Computed values

wurtzite InAs in P63mc | CHGNet 0.3.0 (machine-learned potential) | elastic stiffness coefficient c44: 3.75 GPa | VRH Poisson's ratio: 0.425 | estimated Vickers hardness (empirical correlation): 0.781 GPa | longitudinal acoustic velocity (polycrystalline average): 2.735 km/s | polycrystalline transverse sound velocity: 0.988 km/s | θD from elastic constants: 107.8 K; vs expt.: InAs (F-43m): Poisson's ratio = 0.28 (polycrystal), longitudinal speed of sound = 4.2 km/s, transverse speed of sound = 2.35 km/s; InAs (sphalerite, F-43m): Debye temperature = 249 K; InAs (zincblende, F-43m): Knoop hardness = 374 kgf/mm² (25 g load)
Cl1 N1 Pd2 in P-4m2, on the lattice of Pt2NCl | PET-OMat-S (machine-learned potential) | elastic stiffness coefficient c44: 4.97 GPa | VRH Poisson's ratio: 0.416 | longitudinal acoustic velocity (polycrystalline average): 4.101 km/s | polycrystalline transverse sound velocity: 1.558 km/s | θD from elastic constants: 209.9 K